First-principles data

## Ag3Cu3Sn2 [Pmm2], -1.5% biaxial strain in the (001) plane
LDA results
electronic density of states near the Fermi level (within about 0.2 eV): 0.278 states/eV per atom
energy relative to the unstrained structure: 1.755 meV per atom
mean in-plane normal stress in the tension-positive convention: -1.121 GPa

## WNi [P4/mmm, tetragonal], biaxially strained by +1.6% in the (001) plane
rSCAN results
electronic density of states near the Fermi level (within about 0.2 eV): 0.816 states/eV per atom
⟨v$_{F}$⟩: 4.347 10⁵ m/s
mean in-plane normal stress in the tension-positive convention: 6.374 GPa

## HfAu$_{2}$ [I4/mmm, tetragonal]
rSCAN results
electronic density of states near the Fermi level (within about 0.2 eV): 0.460 states/eV per atom
⟨v$_{F}$⟩: 3.141 10⁵ m/s

## hcp K
WC results
electronic density of states near the Fermi level (within about 0.2 eV): 0.755 states/eV per atom

## V$_{3}$Ru [Fm-3m, cubic]
GGA-PBEsol results
electronic density of states near the Fermi level (within about 0.2 eV): 0.554 states/eV per atom
⟨v$_{F}$⟩: 4.964 10⁵ m/s

## LaFeSi [I41md]
GGA-PBEsol results
electronic density of states near the Fermi level (within about 0.2 eV): 1.256 states/eV per atom
electron spin polarization in an energy window around E$_{F}$: -42.23 %
maximum atom-resolved spin moment: 1.700 μB

## BiSbSe$_{3}$ [Immm, orthorhombic]
GGA-PBEsol results
electronic density of states near the Fermi level (within about 0.2 eV): 0.528 states/eV per atom

## Ag$_{7}$Cd [Cmmm, orthorhombic]
GGA-PBEsol results
electronic density of states near the Fermi level (within about 0.2 eV): 0.267 states/eV per atom

## WC-type MoP, +2.4% uniaxial deformation along [11-20]
LDA results
electronic density of states near the Fermi level (within about 0.2 eV): 0.429 states/eV per atom
⟨v$_{F}$⟩: 5.792 10⁵ m/s

## Cu$_{2}$BiSb [P-6m2, hexagonal], biaxially strained by -3% in the (0001) plane
GGA-PBE results
electronic density of states near the Fermi level (within about 0.2 eV): 0.410 states/eV per atom
⟨v$_{F}$⟩: 8.318 10⁵ m/s
energy relative to the unstrained structure: 16.52 meV per atom

## VNbS$_{4}$ [P-6m2, hexagonal]
LDA results
electronic density of states near the Fermi level (within about 0.2 eV): 0.862 states/eV per atom
maximum atom-resolved spin moment: 0.476 μB

## Ag2CuAl2 [I4/mmm], on the lattice of Co2CuAl2
GGA-PBEsol results
remark: doubtful
electronic density of states near the Fermi level (within about 0.2 eV): 0.199 states/eV per atom

## W4Mo3 [Fmmm]
LAK results
electronic density of states near the Fermi level (within about 0.2 eV): 0.439 states/eV per atom

## Li$_{4}$Na$_{2}$HgPb [P4/mmm, tetragonal], biaxially strained by +1.6% in the (001) plane
PBE+D3(BJ)+SOC results
electronic density of states near the Fermi level (within about 0.2 eV): 0.405 states/eV per atom

## ZrTe$_{2}$, free-standing 2D crystal, uniaxial Δa/a$_{0}$ = +1% at fixed transverse dimensions, with a the shortest lattice vector
GGA-PBE results
electronic density of states near the Fermi level (within about 0.2 eV): 0.321 states/eV per atom

## Cu5NiSn2 [Pmm2], +2.4% uniaxial strain along [001]
LAK results
electronic density of states near the Fermi level (within about 0.2 eV): 0.330 states/eV per atom

## TaNb$_{4}$P$_{5}$ [R-3m, rhombohedral], 12 GPa
TPSS results
electronic density of states near the Fermi level (within about 0.2 eV): 0.691 states/eV per atom

## LaNi$_{2}$Ge$_{2}$ [I4/mmm, tetragonal]
GGA-PBE results
electronic density of states near the Fermi level (within about 0.2 eV): 0.813 states/eV per atom

## HfMg [Cmcm, orthorhombic]
GGA-PBE results
electronic density of states near the Fermi level (within about 0.2 eV): 1.124 states/eV per atom
⟨v$_{F}$⟩: 2.688 10⁵ m/s

## ScB$_{3}$N$_{4}$ [Imm2, orthorhombic]
r2SCAN+rVV10 results
electronic density of states near the Fermi level (within about 0.2 eV): 0.076 states/eV per atom

## HfMoCN [R3m, rhombohedral]
SCAN results
electronic density of states near the Fermi level (within about 0.2 eV): 0.375 states/eV per atom
⟨v$_{F}$⟩: 5.278 10⁵ m/s

## Ge$_{2}$Ga$_{2}$Se$_{5}$ [P-3m1, trigonal]
r2SCAN+rVV10 results
electronic density of states near the Fermi level (within about 0.2 eV): 0.150 states/eV per atom

## WMo$_{2}$C$_{3}$ [P-6m2, hexagonal], +1% uniaxial deformation along [1-100]
GGA-PBEsol results
electronic density of states near the Fermi level (within about 0.2 eV): 0.198 states/eV per atom
energy relative to the unstrained structure: 1.709 meV per atom
longitudinal stress in uniaxial tension (+) or compression (−): 5.934 GPa

## ilmenite (TiFeO$_{3}$)
GGA-PBE results
electronic density of states near the Fermi level (within about 0.2 eV): 0.391 states/eV per atom
electron spin polarization in an energy window around E$_{F}$: -100 %
maximum atom-resolved spin moment: 3.614 μB
experiment: ordered moment 4 μB (ilmenite, for Fe)